Compound, Space group, Theory, Result
Mo2PtCu intermetallic, No. 25, r²SCAN, ρ_calc 12.94 g/cm3; average nearest-neighbor distance 2.665 Å; cell parameter a 2.688 Å; b lattice parameter 4.408 Å; lattice parameter c 4.878 Å; average distance from the Cu site to its 12 nearest neighbors 2.729 Å
Sc2GeC, No. 160, r²SCAN, ρ_calc 4.353 g/cm3; average nearest-neighbor distance 2.446 Å; cell parameter a 3.300 Å; lattice parameter c 21.18 Å; average distance from the Sc site to its 3 nearest neighbors 2.273 Å
TiRuRh2 intermetallic, No. 123, r²SCAN, ρ_calc 10.55 g/cm3; average nearest-neighbor distance 2.701 Å; cell parameter a 3.827 Å; lattice parameter c 3.811 Å; average distance from the Rh site to its 12 nearest neighbors 2.702 Å
Ti3RePd2 intermetallic, No. 123, r²SCAN, ρ_calc 9.706 g/cm3; average nearest-neighbor distance 2.701 Å; cell parameter a 3.097 Å; lattice parameter c 9.681 Å; average distance from the Pd site to its 14 nearest neighbors 2.927 Å